Computed values

| Formula | Symmetry | System | Functional | Remark | Result |
|---|---|---|---|---|---|
| MnRb₂F₅ | P4/mmm | nickel-on-manganese substitution (Ni_{Mn}), 1 in 4 | hybrid DFT (HSE06) | - | computed energy separation between the highest filled and lowest empty states 0.300 eV; total spin moment per cell 3 μ_B; maximum spin magnetic moment on a single atom 3.758 μ_B |
| Cu3Nb2O8 | P-1 | Cl substituting for O (site 3 of 4), 6.25% Cl | HISS | not the ground state | computed energy separation between the highest filled and lowest empty states 0.801 eV; total spin moment per cell 5 μ_B; maximum spin magnetic moment on a single atom 0.796 μ_B |
| laitakarite (Bi₄Se₃) | R3̄m | chromium-on-bismuth substitution (Cr_{Bi}) (6-fold site), 1 in 16 | r2SCAN+D3(BJ) | doubtful: the moment doesn't fit the electron count, so bands are partly filled on this k-mesh | computed energy separation between the highest filled and lowest empty states 0.000 eV |
| Ga₄P₂AsSb | Pm | neutral gallium on the arsenic site (Ga_{As}), 32-atom cell | DFT (r2SCAN) | - | computed energy separation between the highest filled and lowest empty states 0.000 eV |
| Zn₂Cu₂Ca₃P₄ | P3̄m1 | germanium-on-phosphorus substitution (Ge_{P}) (3-fold site), 1 in 12 | hybrid DFT (HSE06) | - | computed energy separation between the highest filled and lowest empty states 0.000 eV |
| SnGe₃Si₁₀ | Cm | neutral missing germanium atom (V_{Ge}) (site 3 of 3), 28-atom cell | TM | - | computed energy separation between the highest filled and lowest empty states 0.000 eV |
| W2Mo2S5Te3 | Pm | neutral Te vacancy (site 2 of 3), 24-atom cell | rVV10 | - | computed energy separation between the highest filled and lowest empty states 0.000 eV |
| YScO4 | Cm | Ca substituting for Y, 1 in 4 | DD-r2SCANH | - | computed energy separation between the highest filled and lowest empty states 0.000 eV; total spin moment per cell 1 μ_B; maximum spin magnetic moment on a single atom 0.152 μ_B |
| VMnInF₆ | P312 | neutral native fluorine interstitial (Fᵢ), 27-atom cell | PBE0 | - | computed energy separation between the highest filled and lowest empty states 0.702 eV; total spin moment per cell 20 μ_B; maximum spin magnetic moment on a single atom 4.439 μ_B |
| Ga7BAs4Sb4 | Amm2 | Ge substituting for As (site 1 of 3), 25% Ge | DFT (PBEsol) | - | computed energy separation between the highest filled and lowest empty states 0.000 eV |
| AlGaIn₄Sb₆ | P3m1 | - | TM | - | computed energy separation between the highest filled and lowest empty states 0.000 eV |
| Ga₄In₄As₃Sb₅ | Pmm2 | sulfur-on-antimony substitution (S_{Sb}) (site 2 of 5), 1 in 10 | hybrid DFT (HSE06) | - | computed energy separation between the highest filled and lowest empty states 0.000 eV |